Calculated properties

At the MACE-MPA-0 (machine-learned potential) level, Pt4Pd6LiNi (I4/mmm) shows a mean atomic volume of 14.8 Å3/atom.
According to LDA, Cu₄MgSc (F4̄3m) (under uniaxial strain of -2% in the [111] direction) has a mean atomic volume of 13.6 Å3/atom.
At the HSE level, AlCuRh₂ (P4/mmm) (lattice fixed to that of Ni₂CuAl) shows a theoretical bandgap of 0.00 eV.
According to LDA, gold monobromide (AuBr) (Cmme) has a theoretical bandgap of 1.08 eV.
At the r²SCAN level, InPt₆Sc (P4/mmm) shows a bulk resistivity at room temperature of 17.9 μΩ·cm.
At the HSE level, C₅Mo₂Si₂Ti (P3m1) shows a mean atomic volume of 11.7 Å3/atom.
At the r²SCAN level, hexagonal barium dibromide (under uniaxial strain of -3% in the [11̄00] direction) shows a lowest optical phonon frequency at Γ (imaginary shown as negative) of 36.68 cm⁻¹, an average ε_∞ of 3.466 and an orientationally averaged refractive index in the long-wavelength limit of 1.862. When unstrained BaBr2 (orthorhombic, Pnma) is measured, the refractive index is 1.75 (at 589 nm).
According to SCAN, AgAuInMg (F4̄3m) (lattice fixed to that of MgIrAgIn) has a DOS within ~0.2 eV of E_F of 0.193 states/eV per atom and an average band velocity magnitude at E_F of 14.49 10⁵ m/s.
At the r2SCAN+rVV10 level, CuW (P4/mmm) shows a basal-plane ρλ of 6.719 10⁻¹⁶ Ω m² and a ρ_0λ along c of 10.40 10⁻¹⁶ Ω m².
According to TASK, CdK₂S₄Sn (I4̄2m) (+1.5% biaxial strain parallel to (110), zero out-of-plane strain) has a theoretical bandgap of 3.52 eV. Experimentally, unstrained CdK2S4Sn (monoclinic) has a band gap of 2.2 eV.
According to BEEF-vdW, Ca4H6BrCl (C2/m) (remark: doubtful) has an average electron effective mass of 0.81 m0.
According to WC, MnRh2 (C2/m) (remark: not the ground state) has a heat of formation of -0.09 eV/atom.
According to r²SCAN, CsKRb2Li4Te4 (I4mm) (remark: without LO-TO splitting) has an ω_max(Γ) of 318 cm⁻¹.
At the rVV10 level, Bi4S4Br2ICl (Fmm2) (remark: doubtful: it relaxed to a cell whose proportions differ from the given one's by over 8%) shows a mean atomic volume of 31.9 Å3/atom.
At the r2SCAN+rVV10 level, CoInMn₂ (F4̄3m) (-0.5% (111) biaxial strain) (remark: not the ground state) shows a mean atomic volume of 14.3 Å3/atom.
According to HSE, Ga₅IrZr (P4/mmm) has a mean atomic volume of 17.1 Å3/atom.
At the MACE-MPA-0 (machine-learned potential) level, NbPd₂Ti (P4/mmm) shows a heat of formation of -0.41 eV/atom.
According to RPA@r2SCAN, AlBiO₆Zn₂ (R3) has a heat of formation of -1.82 eV/atom.
According to GGA-PBEsol, GeLaRu (P4/nmm) has a bulk resistivity at room temperature of 55.3 μΩ·cm.
At the BEEF-vdW level, CGeSi₈ (R3m) shows a mean atomic volume of 18.7 Å3/atom.
At the GGA-PBEsol level, MnO₆Pd₂Pt (Cmmm) (-0.75% (001) biaxial strain) shows a lowest optical phonon frequency at Γ (imaginary shown as negative) of 111.8 cm⁻¹.
At the r²SCAN level, CuAgGaAlO4 (I-4) shows a crystal density of 5.662 g/cm³, an average nearest-neighbor distance of 1.896 Å, a unit-cell parameter a of 4.849 Å, a cell parameter along the c axis of 8.286 Å, an Ag–neighbour distance averaged over the 4 closest atoms of 2.331 Å and a Cu–neighbour distance averaged over the 4 closest atoms of 2.160 Å.
According to GGA-PBEsol, CaCd₄Se₆Sr (C2) (remark: doubtful) has an average ε_∞ of 9.496 and an orientationally averaged refractive index in the long-wavelength limit of 3.082.
According to HSE, VPt2Al (Fm-3m) has a magnetic moment per atom of 0.57 μB per atom.
According to HSE, Cs₃F₁₀RbSb₂ (Amm2) has a theoretical bandgap of 6.09 eV.
At the r²SCAN level, AlIn₂P₃ (P3̄m1) (-2% (0001) biaxial strain) shows a phonon-limited basal-plane resistivity at 300 K of 48.97 μΩ·cm, a c-axis ρ_e-ph at 300 K of 56.31 μΩ·cm, a λ of 1.086 and an electronic mean free path at T = 300 K of 2.858 nm.
According to r2SCAN+SOC, GeIn₂S (R3̄m) (lattice fixed to that of In₂SiS) has a DOS within ~0.2 eV of E_F of 0.376 states/eV per atom and an average band velocity magnitude at E_F of 8.299 10⁵ m/s.
According to MACE-MPA-0 (machine-learned potential), AuBO₂ (Cc) has a Voigt–Reuss–Hill shear modulus of 16.15 GPa, a VRH-averaged elastic modulus E of 42.74 GPa, a VRH Poisson's ratio of 0.323, a speed of sound (longitudinal, polycrystalline) of 3.153 km s⁻¹, a v_t (polycrystal) of 1.613 km s⁻¹ and a Debye temperature from elastic constants of 213.3 K.
At the GGA-PBEsol level, AgAuClI (Cm) shows a v_t (polycrystal) of 0.767 km s⁻¹ and a Debye temperature from elastic constants of 80.31 K.
According to PBEsol+D3(BJ), InGeSb (P3m1) has a mean atomic volume of 23.8 Å3/atom.
At the r²SCAN level, Mg₄O₈SnZr (P2/m) shows a low-frequency dielectric constant of 13.4.
At the r²SCAN level, chalcopyrite AlGaN₂ (-1.5% (001) biaxial strain) shows an out-of-plane strain ε_⊥ for the (001) orientation of 1.549 %.